Simulation summary

low-density a-InGaZnO₄ (ρ = 5.24 g/cm³), In atom (with a share of the trapped electrons; neighbours O at 2.07, 2.11 and 2.12 Å; nearest metal In at 2.77 Å; 1.46 Å from the defect) at an O vacancy (charge 0; the missing O was bonded to 3 In and 1 Zn; nearest metals In at 1.5 Å, In at 2.0 Å, Zn at 2.8 Å, In at 2.8 Å and In at 3.3 Å) / r²SCAN (remark: such values missed their lab check, which had only other elements; a learned potential made the glass) / ¹¹⁵In quadrupole coupling C_Q (eQV_zz/h): 248 MHz / quadrupole asymmetry parameter η: 0.32